SiO₂(101) surface (α-cristobalite) bearing 4.9 OH/nm² as single silanols, reaction O-Zr(C5H5)(NMe2)2* + H → O-Zr(C5H5)(NMe2)* + HNMe2 (ligand's removal by a hydrogen atom; following O-H* + ZrCp(NMe2)3 → O-Zr(C5H5)(NMe2)2* + HNMe2; the grafted Zr is bonded to one O of the surface), 1.63 nm² cell by RPBE//r²SCAN+rVV10 (remark: not checked against measurements) → reaction energy from separated reactants to separated products, best site found -1.09 eV
bond scission of adsorbed CFO that gives CF* and O* on iridium (111) by rev-vdW-DF2 (remark: not checked against measurements) → reaction energy for separately adsorbed reactants and products 0.00 eV
elementary step CCN* + * → C2* + N* on RuAl(100) with Al termination by r²SCAN+rVV10//rev-vdW-DF2 (remark: not checked against measurements) → reaction energy for separately adsorbed reactants and products 0.42 eV
the reaction Mo(PF2)(PF3)3* → Mo(PF3)3* + PF2* on Mo(110) by r²SCAN+rVV10//rev-vdW-DF2 (remark: this method puts whole depositions too far uphill) → reaction energy for separately adsorbed reactants and products -0.45 eV
reaction hfac* + HI* → Hhfac* + I* on Ru(0001), Hhfac: hexafluoroacetylacetone (enol), hfac: hexafluoroacetylacetonate by rev-vdW-DF2 (remark: not checked against measurements) → reaction energy for separately adsorbed reactants and products -1.94 eV
W(110) surface reaction step WO₂Cl₂(s) + SiH₃(s) → WO₂Cl(s) + SiH₃Cl(s), with (s) denoting an adsorbed surface species by optB88-vdW//rev-vdW-DF2 (remark: this method puts whole depositions too far uphill; a pose with a barely broken bond is lower) → reaction energy for separately adsorbed reactants and products 0.20 eV
the reaction Al(CH3)2ClI* + TiI3* → Ti(CH3)I3* + Al(CH3)ClI* on Al-terminated γ-TiAl(110) by RPBE//rev-vdW-DF2 (remark: this method puts whole depositions too far uphill) → reaction energy for separately adsorbed reactants and products -0.06 eV
amorphous TiO₂ surface with an OH density of 4.1 nm⁻², reaction [C4H9S]* + TiCl4 → Cl* + [C4H9S]TiCl3 at a full inhibitor layer of butanethiol (bound by BuSH + OH* → C4H9S* + H2O; 2.7 per nm²), less one molecule per cell,, 1.46 nm² cell by optB88-vdW//r²SCAN+rVV10 (remark: not checked against measurements; in the adsorbed product the ligand only bridges to the surface; one patch of a glass that a learned potential made) → reaction energy to the adsorbed products, relative to the separated reactants -1.17 eV